When a free-standing (010) film of 6 cation layers cut from monoclinic (P21/c) HfO2 (with 2 × (O replaced by 2 F) on each face per 26 Å² cell) is calculated with r2SCAN+rVV10 (remark: not checked against measurements), the separation of cation layers 1 and 2 (layer 1 outermost, mean of the two faces) is 2.608 Å, the separation of cation layers 2 and 3 (layer 1 outermost, mean of the two faces) is 2.593 Å and the separation of cation layers 3 and 4 (layer 1 outermost, mean of the two faces) is 2.592 Å.